crystal & space group & system & theory & phonon-limited resistivity at 300 K along the best direction in r2SCAN, with any correction for spin-orbit coupling [μΩ cm] & ratio of the highest to the lowest resistivity by direction in r2SCAN, with any correction for spin-orbit coupling & phonon-limited resistivity at 77 K by Ziman's formula in r2SCAN, with any correction for spin-orbit coupling [μΩ cm] & rise of the phonon-limited resistivity with temperature at 300 K in r2SCAN, with any correction for spin-orbit coupling [% per K] & Drude lifetime of the electrons at 300 K in r2SCAN, with any correction for spin-orbit coupling [fs] & plasma energy in r2SCAN, with any correction for spin-orbit coupling [eV] \\
\hline
Mg2BC & P63/mmc & spin-orbit: if heavy & DFT-r2SCAN & 8.85 & 1.51 & 0.93 & 0.456 & 7.5 & 8.11 \\